Computed values

SnPt₄Sc₅ (P4/mmm); r2SCAN; a 3.269 Å; unit-cell edge length c 17.65 Å; calculated density 9.889 g/cm3; mean nearest-neighbor separation 2.875 Å; minimum first-shell coordination distance d_min of Sc 2.838 Å; distance from Sc to its farthest first-shell neighbor 3.304 Å
Ga₂AgCuW₄ (Pm); r2SCAN; a 4.381 Å; unit-cell parameter b 3.175 Å; unit-cell edge length c 8.905 Å; calculated density 14.03 g/cm3; mean nearest-neighbor separation 2.657 Å; conventional-cell β 91.61 degrees
Ti3Co13 (P-6m2), at 8 GPa; r2SCAN (remark: doubtful); a 4.973 Å; unit-cell edge length c 8.211 Å; calculated density 8.590 g/cm3; mean nearest-neighbor separation 2.422 Å; minimum first-shell coordination distance d_min of Ti 2.424 Å; distance from Ti to its farthest first-shell neighbor 2.644 Å
AlOsKH₆ (P312); HSE06; a 4.435 Å; unit-cell edge length c 6.098 Å; calculated density 4.193 g/cm3; mean nearest-neighbor separation 1.815 Å